Simulation summary

[hybrid DFT (HSE06)] Tl₃AlF₆ (space group I4/mmm) (remark: without LO-TO splitting): highest Γ-point phonon frequency = 577 cm^-1
[hybrid DFT (HSE06)] vacancy-ordered double perovskite Cs₂GeCl₆ (remark: without LO-TO splitting): highest Γ-point phonon frequency = 309 cm^-1
[DFT (r2SCAN)] KNaO (space group P4/nmm) (remark: without LO-TO splitting): highest Γ-point phonon frequency = 340 cm^-1
[hybrid DFT (HSE06)] Ca₃PbF₈ (space group Pm-3m) (remark: without LO-TO splitting): highest Γ-point phonon frequency = 394 cm^-1
[hybrid DFT (HSE06)] zavaritskite (BiOF) (remark: without LO-TO splitting): highest Γ-point phonon frequency = 546 cm^-1
[DFT (r2SCAN)] matlockite-type BaBrF (remark: without LO-TO splitting): highest Γ-point phonon frequency = 265 cm^-1
[DFT (r2SCAN)] Ac₂Zr₃O₉ (space group P2/c) (remark: without LO-TO splitting): highest Γ-point phonon frequency = 814 cm^-1
[DFT (r2SCAN)] Sr₃MgNb₂O₉ (space group P-3m1) (remark: without LO-TO splitting): highest Γ-point phonon frequency = 854 cm^-1